Calculated properties

Y<sub>2</sub>Sc<sub>4</sub>Al<sub>3</sub>N<sub>3</sub> (space group No. 15) was studied in DFT-r2SCAN, where its N 2p PDOS per atom integrated over occupied states equals 4.2 and its band center ε_2p − E<sub>F</sub> of occupied N states equals -3.89 eV.